Computed values

According to r2SCAN, Ti₂CuPb intermetallic [P4/mmm] (remark: without LO-TO splitting) has an ω_max(Γ) of 286 1/cm.